compound & case & functional & distance between the Co and C atoms whose bond is broken in the reaction [angstrom] & Mayer bond order of the Co–C bond broken in the reaction & distance between the H and Si atoms whose bond is broken in the reaction [angstrom] & Mayer bond order of the H–Si bond broken in the reaction & distance between the Co and Si atoms that become bonded in the reaction [angstrom] & bond order (Mayer) of the Co–Si bond formed on going from reactants to products \\
\hline
product complex of the gas-phase silylation Co(EtCp)2 + SiH4 → Co(EtCp)(SiH3) + EtCpH & doublet; EtCpH: 1-ethylcyclopentadiene & ωB97X-D3(BJ) & 1.99 & 1.28 & 2.61 & 0.02 & 2.25 & 0.82 \\